Ga2Al2NP3 [Pm], As substituting for N (next to 2 Al and 2 Ga), 1 in 4
functional: PBEsol
substitution energy: -0.02 eV

(100) BaRhGe3 surface [I4mm], 11.3 Å thick film
functional: r²SCAN
mean distance to the nearest neighbour: 2.655 Å
distance between the film's outermost nuclei: 9.330 Å
shortest distance between two atoms: 2.417 Å

SnZnS2, In_Zn in a sheet, 1-in-8 replacement
functional: HSE12
remark: doubtful
calculated widest gap near the Fermi level: 1.051 eV

Ca2BiPO6 [Cmc2_1]
functional: r²SCAN
shear modulus (Hill average): 32.81 GPa
Young's modulus (Hill average): 85.66 GPa
Poisson's ratio (Hill average): 0.305
longitudinal speed of sound in a polycrystal: 4.894 km/s
transverse speed of sound in a polycrystal: 2.591 km/s
elastic Debye temperature: 356.6 K

(11-20) SrBeSbH surface [P3m1], 16.8 Å thick film
functional: HISS+SOC
ionization energy: 4.57 eV

GaSnTe [R-3m], two-dimensional crystal, layer count 1
functional: rVV10
density of states within about 0.2 eV of the Fermi level: 0.136 states/eV per atom

(110) MnFe5Ni4 surface [P4mm], 5.2 Å thick film
functional: HSE06
remark: doubtful: it includes the strain energy of another functional's geometry
surface energy: 1.64 J/m2

(0001) corundum-type diindium trioxide surface [R-3c], 7.3 Å thick film
functional: HLE17
electron affinity: 5.56 eV
experiment: In2O3 (Ia-3): electron affinity = 4.5 eV

NaAu3TiTe4 [P-43m], As_Te, 1-in-16 replacement
functional: r²SCAN
substitution energy: 0.70 eV

TaNiSi [R-3m]
functional: r2SCAN+SOC
density of states within about 0.4 eV of the Fermi level: 0.502 states/eV per atom

RuNi2Pt2Pd [I-4m2]
functional: r²SCAN
remark: doubtful
volume: 13.5 Å³/atom

ScTi7Ni4 [Cm], two widely spaced dopants
functional: r2SCAN+rVV10
density of states within about 0.4 eV of the Fermi level: 1.128 states/eV per atom
interaction energy of the pair (negative for attraction): -0.286 eV